Simulation summary

HISS run on C_O + H near the interface of amorphous HfO2 on amorphous In2O3, 2.3 Å into the amorphous In2O3 from interface 1 (remark: one site in one model; one charge is only metastable; the glass itself may hold the carrier; the passivant doesn't stay bonded at the defect; a nearby site is lower; a lower state of another sort isn't counted; includes a wider rearrangement of the stack; an unsure charge correction; its depth differs with its charge; the same calculation in HSE06 missed its lab check) finished: transition level above valence band of amorphous In2O3 (+7/+5) = 3.54 eV